{"formula": "amorphous phase of InGaZnO4 (270 K/ps quench)", "case": "Zn atom (bonded to 4 O; 3.79 Å from the defect) at interstitial H (charge -1; as a hydroxyl; nearest metals Ga at 2.6 Å, Zn at 2.6 Å, Ga at 2.7 Å, Zn at 2.7 Å and In at 3.0 Å)", "xc": "LAK on r2SCAN geometries", "remark": "such values missed their lab check; a learned potential made the glass; it may ionize in a larger cell; metals trap two of the electrons, and in HSE06 such forms are almost never as stable as charge +1; includes a lasting rearrangement of the glass", "quadrupole coupling C_Q of ⁶⁷Zn [MHz]": 30.4}